First-principles data

a-GaZnO (Ga:Zn = 1:1), O atom (bonded to 1 Ga and 2 Zn; 3.80 Å from the defect) at interstitial H (charge -1; as a hydroxyl; nearest metals Zn at 2.2 Å, Zn at 2.4 Å, Ga at 2.5 Å, Ga at 3.0 Å and Ga at 3.0 Å) by DFT (r2SCAN) (remark: not checked against measurements; a learned potential made the glass; metals trap two of the electrons; includes a lasting rearrangement of the glass; without the cell's charged background, about 0.2 eV higher per unit of positive charge; with the core hole its sign may differ) → initial-state oxygen 1s core-electron binding energy minus its mean value in the film without defects -0.03 eV, initial-state O 1s core-level binding energy shift relative to the same atom in the defect-free structure 0.34 eV
a-InGaO (In:Ga = 1:1), O atom (bonded to 2 In and 1 Ga; 3.04 Å from the defect) at an O vacancy holding one H (charge -1; as H on metal; the missing O was bonded to 1 In and 3 Ga; nearest metals In at 1.5 Å, Ga at 1.7 Å, Ga at 2.1 Å, Ga at 2.7 Å and Ga at 3.0 Å) by DFT (r2SCAN) (remark: not checked against measurements; a learned potential made the glass; metals trap two of the electrons, and in HSE06 such forms are almost never as stable as charge +1; includes a lasting rearrangement of the glass; without the cell's charged background, about 0.2 eV higher per unit of positive charge; with the core hole its sign may differ) → initial-state oxygen 1s core-electron binding energy minus its mean value in the film without defects 0.22 eV, initial-state O 1s core-level binding energy shift relative to the same atom in the defect-free structure 0.08 eV
a-GaZnO (Ga:Zn = 2:1), O atom (bonded to 1 Ga and 3 Zn; 3.38 Å from the defect) at an O vacancy (charge 0; the missing O was bonded to 2 Ga and 2 Zn; nearest metals Zn at 2.1 Å, Ga at 2.2 Å, Ga at 2.2 Å, Zn at 2.3 Å and Ga at 3.5 Å) by DFT (r2SCAN) (remark: not checked against measurements; a learned potential made the glass; with the core hole its sign may differ) → initial-state oxygen 1s core-electron binding energy minus its mean value in the film without defects 0.01 eV, initial-state O 1s core-level binding energy shift relative to the same atom in the defect-free structure -0.12 eV
amorphous In-Ga oxide (In:Ga = 1:2), O atom (bonded to 1 In and 2 Ga; 2.81 Å from the defect) at interstitial H (charge -1; as a hydroxyl; nearest metals Ga at 2.4 Å, In at 2.6 Å, Ga at 2.7 Å, Ga at 2.8 Å and Ga at 3.1 Å) by DFT (r2SCAN) (remark: not checked against measurements; a learned potential made the glass; metals trap two of the electrons, and in HSE06 such forms are almost never as stable as charge +1; includes a lasting rearrangement of the glass; without the cell's charged background, about 0.2 eV higher per unit of positive charge; with the core hole its sign may differ) → initial-state oxygen 1s core-electron binding energy minus its mean value in the film without defects 0.32 eV, initial-state O 1s core-level binding energy shift relative to the same atom in the defect-free structure 0.26 eV
a-GaZnO (Ga:Zn = 1:2), O atom (neighbours Zn at 1.94 Å (which has 4 O), Ga at 1.95 Å (4 O), Zn at 1.99 Å (4 O), Zn at 2.06 Å (5 O); 3.65 Å from the defect) at interstitial H (charge -1; as H on metal; nearest metals Zn at 1.7 Å, Ga at 1.7 Å, Ga at 2.7 Å, Zn at 2.8 Å and Zn at 3.1 Å) by DFT (r2SCAN) (remark: not checked against measurements; a learned potential made the glass; usually not the lowest form at this charge; without the cell's charged background, about 0.2 eV higher per unit of positive charge; with the core hole its sign may differ) → initial-state oxygen 1s core-electron binding energy minus its mean value in the film without defects -0.30 eV, initial-state O 1s core-level binding energy shift relative to the same atom in the defect-free structure -0.43 eV
amorphous Ga-Zn oxide (Ga:Zn = 5:1), O atom (bonded to 3 Ga; 2.00 Å from the defect) at an O vacancy (charge +2; the missing O was bonded to 3 Ga; nearest metals Ga at 2.2 Å, Ga at 2.4 Å, Ga at 2.5 Å, Ga at 2.5 Å and Ga at 2.8 Å) by DFT (r2SCAN) (remark: not checked against measurements; a learned potential made the glass; includes a lasting rearrangement of the glass; without the cell's charged background, about 0.2 eV higher per unit of positive charge; with the core hole its sign may differ) → initial-state oxygen 1s core-electron binding energy minus its mean value in the film without defects 0.24 eV, initial-state O 1s core-level binding energy shift relative to the same atom in the defect-free structure 0.57 eV
amorphous Ga2O3, O atom (bonded to 3 Ga; 2.79 Å from the defect) at interstitial H (charge +1; as a hydroxyl; nearest metals Ga at 2.5 Å, Ga at 2.5 Å, Ga at 2.8 Å, Ga at 2.9 Å and Ga at 3.2 Å) by DFT (r2SCAN) (remark: not checked against measurements; a learned potential made the glass; includes a lasting rearrangement of the glass; without the cell's charged background, about 0.2 eV higher per unit of positive charge; with the core hole its sign may differ) → initial-state oxygen 1s core-electron binding energy minus its mean value in the film without defects 0.38 eV, initial-state O 1s core-level binding energy shift relative to the same atom in the defect-free structure 0.04 eV
amorphous multicomponent oxide with In, Ga and Zn cations in a mole ratio of 3:2:1, O atom (bonded to 1 In, 1 Ga and 1 Zn; 3.52 Å from the defect) at an O vacancy holding one H (charge +1; as H on metal; the missing O was bonded to 3 In; nearest metals In at 2.0 Å, In at 2.5 Å, In at 3.2 Å, In at 3.3 Å and Ga at 3.5 Å) by DFT (r2SCAN) (remark: not checked against measurements; a learned potential made the glass; without the cell's charged background, about 0.2 eV higher per unit of positive charge; with the core hole its sign may differ) → initial-state oxygen 1s core-electron binding energy minus its mean value in the film without defects -0.01 eV, initial-state O 1s core-level binding energy shift relative to the same atom in the defect-free structure 0.10 eV
a-InZnO (In:Zn = 1:2), O atom (bonded to 4 Zn; 3.12 Å from the defect) at an O vacancy holding one H (charge -1; as H on metal; the missing O was bonded to 4 Zn; nearest metals Zn at 1.7 Å, Zn at 1.8 Å, Zn at 2.3 Å, Zn at 3.2 Å and Zn at 3.4 Å) by DFT (r2SCAN) (remark: not checked against measurements; a learned potential made the glass; it may ionize in a larger cell; metals trap two of the electrons, and in HSE06 such forms are almost never as stable as charge +1; includes a lasting rearrangement of the glass; without the cell's charged background, about 0.2 eV higher per unit of positive charge; with the core hole its sign may differ) → initial-state oxygen 1s core-electron binding energy minus its mean value in the film without defects -0.02 eV, initial-state O 1s core-level binding energy shift relative to the same atom in the defect-free structure 0.05 eV
amorphous multicomponent oxide with In, Ga and Zn cations in a mole ratio of 3:1:2, O atom (bonded to 2 In and 1 Zn; 3.06 Å from the defect) at an O vacancy (charge +2; the missing O was bonded to 2 In and 1 Zn; nearest metals Zn at 2.2 Å, In at 2.6 Å, In at 2.6 Å, Zn at 2.9 Å and In at 3.1 Å) by DFT (r2SCAN) (remark: not checked against measurements; a learned potential made the glass; without the cell's charged background, about 0.2 eV higher per unit of positive charge; with the core hole its sign may differ) → initial-state oxygen 1s core-electron binding energy minus its mean value in the film without defects -0.03 eV, initial-state O 1s core-level binding energy shift relative to the same atom in the defect-free structure 0.48 eV
amorphous In-Zn oxide (In:Zn = 1:5), O atom (bonded to 1 In and 3 Zn; 3.03 Å from the defect) at interstitial H (charge -1; as H on metal; nearest metals Zn at 1.7 Å, Zn at 1.7 Å, Zn at 2.6 Å, In at 2.6 Å and In at 3.3 Å) by DFT (r2SCAN) (remark: not checked against measurements; a learned potential made the glass; usually not the lowest form at this charge; without the cell's charged background, about 0.2 eV higher per unit of positive charge; with the core hole its sign may differ) → initial-state oxygen 1s core-electron binding energy minus its mean value in the film without defects -0.26 eV, initial-state O 1s core-level binding energy shift relative to the same atom in the defect-free structure 0.09 eV
amorphous In-Ga-Zn oxide (In:Ga:Zn = 1:4:1), O atom (bonded to 2 Ga and 1 Zn; 2.50 Å from the defect) at interstitial H (charge -1; as H on metal; nearest metals Ga at 1.6 Å, Zn at 1.8 Å, Ga at 2.8 Å, Ga at 2.9 Å and In at 3.1 Å) by DFT (r2SCAN) (remark: not checked against measurements; a learned potential made the glass; usually not the lowest form at this charge; includes a lasting rearrangement of the glass; without the cell's charged background, about 0.2 eV higher per unit of positive charge; with the core hole its sign may differ) → initial-state oxygen 1s core-electron binding energy minus its mean value in the film without defects -0.37 eV, initial-state O 1s core-level binding energy shift relative to the same atom in the defect-free structure -0.21 eV
amorphous multicomponent oxide with In, Ga and Zn cations in a mole ratio of 1:3:6, O atom (bonded to 1 Ga and 2 Zn; 3.39 Å from the defect) at interstitial H (charge -1; as a hydroxyl; nearest metals Zn at 2.4 Å, Ga at 2.4 Å, Ga at 2.6 Å, Ga at 2.8 Å and Zn at 3.1 Å) by DFT (r2SCAN) (remark: not checked against measurements; a learned potential made the glass; metals trap two of the electrons, and in HSE06 such forms are almost never as stable as charge +1; without the cell's charged background, about 0.2 eV higher per unit of positive charge; with the core hole its sign may differ) → initial-state oxygen 1s core-electron binding energy minus its mean value in the film without defects -0.29 eV, initial-state O 1s core-level binding energy shift relative to the same atom in the defect-free structure 0.09 eV
a-InGaZnO$_4$ at a low density of 5.53 g/cm³, O atom (bonded to 3 In and 1 Ga; 3.10 Å from the defect) at an O vacancy with one H 2.5 Å away (charge -1; as H on metal; the missing O was bonded to 4 In; the metals nearest to the vacant site are In at 1.9 Å, In at 2.0 Å, In at 2.5 Å, In at 2.7 Å and Ga at 3.6 Å) by DFT (r2SCAN) (remark: not checked against measurements; a learned potential made the glass; metals trap two of the electrons, and in HSE06 such forms are almost never as stable as charge +1; includes a lasting rearrangement of the glass; without the cell's charged background, about 0.2 eV higher per unit of positive charge; with the core hole its sign may differ) → initial-state oxygen 1s core-electron binding energy minus its mean value in the film without defects -0.19 eV, initial-state O 1s core-level binding energy shift relative to the same atom in the defect-free structure -0.03 eV
amorphous multicomponent oxide with In, Ga and Zn cations in a mole ratio of 2:3:1, O atom (bonded to 2 In and 1 Zn; 3.97 Å from the defect) at an O vacancy holding two H (charge +2; as one H on metal and a hydroxyl; the missing O was bonded to 1 In and 2 Ga; nearest metals Ga at 1.9 Å, In at 1.9 Å, Ga at 3.1 Å, Ga at 3.2 Å and Ga at 3.6 Å) by DFT (r2SCAN) (remark: not checked against measurements; a learned potential made the glass; includes a lasting rearrangement of the glass; without the cell's charged background, about 0.2 eV higher per unit of positive charge; with the core hole its sign may differ) → initial-state oxygen 1s core-electron binding energy minus its mean value in the film without defects -0.35 eV, initial-state O 1s core-level binding energy shift relative to the same atom in the defect-free structure -0.22 eV
amorphous In-Ga-Zn oxide (In:Ga:Zn = 5:1:6), O atom (bonded to 1 In, 1 Ga and 2 Zn; to 1 In and 3 Zn without the defect; 3.46 Å from the defect) at an O vacancy holding one H (charge -1; as H on metal; the missing O was bonded to 4 Zn; nearest metals Zn at 1.8 Å, Zn at 1.9 Å, Zn at 2.1 Å, Zn at 2.1 Å and Ga at 3.5 Å) by DFT (r2SCAN) (remark: not checked against measurements; a learned potential made the glass; it may ionize in a larger cell; metals trap two of the electrons, and in HSE06 such forms are almost never as stable as charge +1; without the cell's charged background, about 0.2 eV higher per unit of positive charge; with the core hole its sign may differ) → initial-state oxygen 1s core-electron binding energy minus its mean value in the film without defects -0.36 eV, initial-state O 1s core-level binding energy shift relative to the same atom in the defect-free structure 0.26 eV